Calculated properties

formula	symmetry	case	method	remark	result
Na$_{2}$PbSe$_{2}$O$_{8}$	R$\bar{3}$m	-	DFT-r2SCAN	without LO-TO splitting	highest phonon wavenumber at q = 0 (without LO–TO splitting) 880 cm-1
AlGa$_{3}$N$_{3}$As	Cm	using the AlGa$_{3}$N$_{3}$P cell parameters	DFT-r2SCAN	-	average nearest-neighbor distance ⟨d$_{NN}$⟩ 1.992 angstrom; mean distance between the arsenic site and the 4 closest atoms 2.258 angstrom
ordered Sc$_{2}$In$_{0.5}$Al$_{0.5}$	P$\bar{6}$m2	-	HSE12	-	average DOS within approximately ±0.2 eV of the Fermi level 0.865 states/eV per atom
Mg$_{2}$AsH	R$\bar{3}$m	-	DFT-r2SCAN	-	ΔE$_{f}$ -0.53 eV per atom